First-principles data

Calculations on Cr₂PI (P3m1) with LDA yield an average DOS within approximately ±0.2 eV of the Fermi level of 0.786 states/eV per atom and an average Fermi velocity of 1.347 10⁵ m/s.
With vdW-DF2, we obtain for HfTiWC (P6̄m2) an average DOS within approximately ±0.2 eV of the Fermi level of 0.957 states/eV per atom.